Simulation summary

junction between In0.4375Ga0.5625As and In0.6875Al0.3125As, (110) orientation, at the in-plane lattice constant of InP by HSE06 with spin–orbit coupling => E_c(In0.6875Al0.3125As) - E_c(In0.4375Ga0.5625As) 0.332 eV, E_v(In0.4375Ga0.5625As) - E_v(In0.6875Al0.3125As) 0.091 eV, calculated E_g(In0.4375Ga0.5625As) 0.601 eV, calculated E_g(In0.6875Al0.3125As) 1.024 eV
junction between In0.875Ga0.125P and In0.625Ga0.375As, (001) orientation, at the in-plane lattice constant of InP by HSE06 with spin–orbit coupling => E_c(In0.625Ga0.375As) - E_c(In0.875Ga0.125P) -0.384 eV, E_v(In0.875Ga0.125P) - E_v(In0.625Ga0.375As) -0.425 eV, calculated E_g(In0.875Ga0.125P) 1.345 eV, calculated E_g(In0.625Ga0.375As) 0.536 eV